First-principles data

DFT-r2SCAN predicts that melt-quenched amorphous Si₀.₃₈C₀.₆₂:H (8 at.% H, ρ = 2.580 g/cm³) (remark: a learned potential made the glass) has an ε(0) of 11.1.
DFT-r2SCAN predicts that amorphous H35C27B20N18 (2.820 g/cm3) (remark: a learned potential made the glass) has an ε(0) of 7.75.
DFT-r2SCAN gives melt-quenched amorphous silicon potassium germanium phosphorus oxide (K/(Si+K+Ge+P) = 0.3, Ge/(Si+K+Ge+P) = 0.06, P/(Si+K+Ge+P) = 0.06) (remark: a learned potential made the glass) an ε(0) of 5.34.
DFT-r2SCAN gives amorphous Si25Ge5Te45Se25 (remark: a learned potential made the glass) an ε(0) of 10.8.
DFT-r2SCAN predicts that melt-quenched amorphous Se-Sb-Ge-Te (26 at.% Sb, 18 at.% Ge and 9 at.% Te, balance Se) (remark: a learned potential made the glass) has an ε(0) of 25.0.
DFT-r2SCAN predicts that melt-quenched amorphous gallium germanium zinc tungsten oxide (Ge/(Ga+Ge+Zn+W) = 0.26, Zn/(Ga+Ge+Zn+W) = 0.24, W/(Ga+Ge+Zn+W) = 0.2) (remark: a learned potential made the glass) has an ε(0) of 9.86.
DFT-r2SCAN predicts that melt-quenched amorphous BSiON (30.2 at.% B, 12.9 at.% Si, 28.4 at.% O and 28.4 at.% N) (remark: a learned potential made the glass) has an ε(0) of 4.66.
DFT-r2SCAN predicts that amorphous B59N41 at 2.335 g/cm³ (remark: a learned potential made the glass) has an ε(0) of 7.66.
DFT-r2SCAN gives melt-quenched amorphous zinc tungsten tin oxide (W/(Zn+W+Sn) = 0.15, Sn/(Zn+W+Sn) = 0.13) (remark: a learned potential made the glass) an ε(0) of 16.6.
DFT-r2SCAN gives amorphous Ge29Se71 (remark: a learned potential made the glass) an ε(0) of 7.41.
DFT-r2SCAN gives amorphous Al55B45 oxide (remark: a learned potential made the glass) an ε(0) of 6.66.
DFT-r2SCAN gives melt-quenched amorphous zinc germanium silicon oxide (Ge/(Zn+Ge+Si) = 0.3, Si/(Zn+Ge+Si) = 0.19) (remark: a learned potential made the glass) an ε(0) of 9.21.